Simulation summary

Calculations on Li<sub>Zr</sub> in monoclinic ZrO<sub>2</sub> (net spin 1 μB at charge -2 and 0 μB at charge -3) with DD-r2SCAN (remark: one charge is never the lowest (negative U); such values missed their lab check) yield an accepting-mode phonon energy ħΩ for charge state -2, along the -2/-3 configuration coordinate of 40 meV, a Franck–Condon shift d<sub>FC</sub> in charge state -3, from the geometry of charge state -2 of 1.57 eV, a S (q = -3, from the q = -2 geometry) of 31, an accepting-mode phonon energy ħΩ for charge state -3, along the -2/-3 configuration coordinate of 46 meV and a free-to-bound emission linewidth at 0 K (electron capture in charge state -2) of 0.64 eV.